At the DFT-r2SCAN level, the recoil ejection of ZrBr2 from the surface of (-111) facet of monoclinic ZrO2, bare before replacement of O by 2 Br at 5.3 nm⁻² (outward normal kick, whole ZrBr2 moiety, anchored by 2 Zr-O and 2 Zr-Br bonds, Zr 1.93 Å below the highest atom, 1.33 nm² cell, 0 K) shows a ⟨d(Zr-O)⟩ to the surface before the kick of 2.09 Å, a ⟨d(Zr-Br)⟩ to the surface before the kick of 3.10 Å, a pre-kick mean Zr-Br bond length in the group of 2.50 Å, a Q_Bader(group) before recoil of 1.23 e, a Bader charge on the kicked Zr atom before the kick of 2.34 e and an average Bader charge on the bonded Br neighbours prior to recoil of -0.61 e.